First-principles data

At the TASK level, interstitial hydrogen close to the interface between pseudomorphic Al0.5Ga0.5N and GaN(0001) (Al0.5Ga0.5N side, 6.3 Å from interface 1, adjacent GaN (0001) with Ga polarity, charge state +1 at a 1 Ga + 1 N site, charge state -1 at a 2 Al + 1 Ga site) (remark: one site in one model; shallow levels aren't counted; its depth differs with its charge) shows an energetically favoured charge state with E_F at the top of the GaN valence band of 1 e and a stable charge q at the GaN conduction-band edge Fermi level position of -1 e.

At the hybrid DFT (HSE06) level, V_N near the HfO2/GaN(0001) interface (0.9 Å inside GaN from its N-polar (000-1) interface with HfO2 (interface 2), bonded to 3 Ga and 1 Hf) (remark: one site in one model; shallow levels aren't counted; the defect moves or rebonds away from this site; includes a wider rearrangement of the stack) shows an energetically favoured charge state with E_F at the top of the GaN valence band of 3 e and a stable charge q at the GaN conduction-band edge Fermi level position of -1 e.

At the DFT (r2SCAN) level, a Si dangling bond (backed by three N) with added F near the interface of Si3N4 on the polar faces of GaN (1.0 Å into the amorphous Si3N4 from interface 2, the N face, (000-1), of GaN against Si3N4) (remark: one site in one model; shallow levels aren't counted; a lower structure may be missing; the carrier is trapped on other atoms nearby) shows an energetically favoured charge state with E_F at the top of the GaN valence band of 1 e and a stable charge q at the GaN conduction-band edge Fermi level position of 0.00 e.

At the hybrid DFT (HSE06) level, a V_O–N pair near the Al2SiO5/GaN(0001) heterointerface (Ga-face (0001) GaN/a-Al2SiO5 interface 1, 0.8 Å into the Al2SiO5) (remark: one site in one model; shallow levels aren't counted) shows an energetically favoured charge state with E_F at the top of the GaN valence band of 2 e and a stable charge q at the GaN conduction-band edge Fermi level position of -1 e.

At the hybrid DFT (HSE06) level, Si on Ga's site with added H near the interface of SiO2 on the polar faces of GaN (3.3 Å into the GaN from interface 1, the Ga face, (0001), of GaN against SiO2) (remark: one site in one model; shallow levels aren't counted; its depth differs with its charge) shows an energetically favoured charge state with E_F at the top of the GaN valence band of 2 e and a stable charge q at the GaN conduction-band edge Fermi level position of 0.00 e.

At the hybrid DFT (HSE06) level, the Fe_Ga substitutional defect near the Al2O3/GaN(0001) interface (3.4 Å into the GaN from its (0001) gallium-face interface with Al2O3 (interface 1)) (remark: one site in one model; shallow levels aren't counted) shows an energetically favoured charge state with E_F at the top of the GaN valence band of 0.00 e and a stable charge q at the GaN conduction-band edge Fermi level position of -1 e.